Simulation summary

Ca2MnWN4 (space group Pmn21, orthorhombic); DFT-r2SCAN; hole mass (along a) 5.5 m_e; hole mass (along c) 13 m_e; hole mass (along b) 21 m_e
YBS3 (space group P21/c, monoclinic); DFT-r2SCAN; electron mass (normal to the ab plane) 0.75 m_e; electron mass (along a) 1.1 m_e; electron mass (along b) 2.1 m_e
SnGeS2 (space group Pmn21); r2SCAN+rVV10; hole density of states mass 0.93 m_e; effective density of valence states at 300 K 2.2e+19 per cm³; distance to the next valence band 0.11 eV
HfRu6P4 (space group P-6m2); DFT-r2SCAN; interband ε2 (3 eV) 18; interband ε2 (5 eV) 13
SrYPd2 (space group P4/mmm, tetragonal); DFT-r2SCAN; field gradient Vzz (Sr) -3.39 ×10²¹ V/m²; field gradient's asymmetry (Sr) 0.00; quadrupole coupling size (Sr) 25.0 MHz; highest NQR line (Sr) 4.17 MHz; field gradient Vzz (Y) 4.21 ×10²¹ V/m²; field gradient's asymmetry (Y) 0.00
CsBaAcBr6 (space group P-31c, trigonal); r2SCAN+rVV10; quadrupole coupling size (Br) 33.3 MHz; highest NQR line (Br) 18.5 MHz
CaRuSn2 (space group Cmcm, orthorhombic); DFT-r2SCAN; permittivity at 633 nm (ε1) 2.0; permittivity at 633 nm (ε2) 13
RhPd3B2 (space group Pm); DFT-r2SCAN; interband ε2 (3 eV) 11; interband ε2 (5 eV) 9.6
ZrNbSi (space group I4/mmm, tetragonal); DFT-r2SCAN; plasma frequency 4.49 eV; rms Fermi velocity 5.58 ×10⁵ m/s; resistivity times mean free path 14.4 ×10⁻¹⁶ Ω m²; lowest plasma frequency 3.51 eV; highest plasma frequency 4.91 eV; resistivity times mean free path along best axis 12.5 ×10⁻¹⁶ Ω m²
Ni5Sb2 (space group C2/m, monoclinic); DFT-r2SCAN; interband ε2 (0.5 eV) 58; interband ε2 (0.75 eV) 36; interband ε2 (1 eV) 26; interband ε2 (1.25 eV) 21; interband ε2 (1.5 eV) 18; interband ε2 (2 eV) 12
La3Ag5Al6 (space group Pmmn, orthorhombic); DFT-r2SCAN; nearest neighbours (Ag–Al) 2.65 Å; nearest neighbours (Al–Al) 2.70 Å; nearest neighbours (La–Ag) 3.16 Å; nearest neighbours (La–Al) 3.21 Å
Mn4ZnSnC2 (space group P-6m2, hexagonal); DFT-r2SCAN; resistivity times mean free path along worst axis 114 ×10⁻¹⁶ Ω m²
Gd2V2O7 (space group P-1, triclinic); r2SCAN+U; magnetic moment 0.82 μB/atom
Sc2PdIn8 (space group P4/mmm, tetragonal); DFT-r2SCAN; nearest neighbours (Pd–In) 2.76 Å; nearest neighbours (In–In) 3.09 Å; nearest neighbours (Sc–In) 3.15 Å
SrFe4O8 (space group P-1, triclinic); r2SCAN+U; electrons per atom (filled shells, Fe 3d) 5.6; band centre from the valence band top (filled shells, Fe 3d) -6.15 eV; electrons per atom (filled shells, O 2p) 5.1; band centre from the valence band top (filled shells, O 2p) -3.24 eV
Sc2HfNi4Ge4 (space group Immm, orthorhombic); DFT-r2SCAN; states at the Fermi level 0.61 per eV per atom